{"formula": "(101)-oriented CaCu8As4 surface", "sg": "I4/m", "case": "3.6 Å film", "xc": "LDA", "remark": "doubtful: it includes the strain energy of another functional's geometry", "γ_surf [J/m^2]": 1.33}
{"formula": "(010)-oriented Sc2ZrNiAu2Al3 surface", "sg": "Amm2", "case": "12.5 Å film", "xc": "HSE06", "remark": "doubtful: it includes the strain energy of another functional's geometry", "γ_surf [J/m^2]": 1.75}
{"formula": "(001)-oriented HfB12 surface", "sg": "Fm-3m", "case": "7.3 Å film", "xc": "PBEsol", "γ_surf [J/m^2]": 4.02}
{"formula": "(100)-oriented SrScSb surface", "sg": "P4/nmm", "case": "4.5 Å film", "xc": "PET-OMat-S (machine-learned potential)", "γ_surf [J/m^2]": 0.61}
{"formula": "Zr2Ni2In", "sg": "Cmmm", "case": "(100) surface, 7.8 Å film", "xc": "PBEsol", "γ_surf [J/m^2]": 2.02}
{"formula": "(10-10)-oriented Hf2IrAl3 surface", "sg": "P6_3/mmc", "case": "4.5 Å film", "xc": "LDA", "remark": "doubtful: it includes the strain energy of another functional's geometry", "γ_surf [J/m^2]": 2.17}
{"formula": "(11-20)-oriented Mn2Fe5Co surface", "sg": "P-6m2", "case": "6.1 Å film", "xc": "r2SCAN", "remark": "doubtful", "γ_surf [J/m^2]": 1.76}
{"formula": "(110)-oriented YSO surface", "sg": "Cmce", "case": "7.7 Å film", "xc": "LDA", "remark": "doubtful: it includes the strain energy of another functional's geometry", "γ_surf [J/m^2]": 1.40}